Computed values

the reaction RuCl2(CO)3* + O* → RuCl2(CO)2* + CO2* on Ru(0001); rev-vdW-DF2 (remark: this method missed its lab check; the saddle is only one stage's, and another may be higher; DFT didn't follow the whole path; further bonds break past the saddle); barrier height from the separately adsorbed reactants 1.67 eV